{"formula": "TiO2", "sg": "P6222", "xc": "r2SCAN", "remark": "doubtful", "mh* (harmonic average over directions) [m₀]": 1.691, "experiment": "TiO2 (anatase, I41/amd): hole mass = 0.8 m_e"}
{"formula": "cubic caesium iodide", "case": "biaxial ε∥ = -1.2%, (110) plane", "xc": "SCAN", "calculated band-gap energy [eV]": 4.50, "experiment": "CsI (B2 (CsCl type), Pm-3m): band gap = 6.4 eV (at zero pressure)"}
{"formula": "tetragonal TlNaPb2I6", "sg": "No. 123", "xc": "PET-MAD-S 1.6 (machine-learned potential)", "average volume per atom [Å³/atom]": 49.6}
{"formula": "orthorhombic In2Al2P3Sb", "sg": "No. 38", "case": "Ima2 site ordering", "xc": "rev-vdW-DF2", "mh* (harmonic average over directions) [m₀]": 0.162, "arithmetic mean of the Voigt and Reuss shear moduli [GPa]": 32.58, "VRH Young's modulus [GPa]": 83.00, "highest Γ-point phonon frequency of the simulation cell [1/cm]": 398.3, "energy relative to the Cmm2 ordering [meV/atom]": 8.864, "Voigt-Reuss-Hill Poisson ratio ν_VRH": 0.274}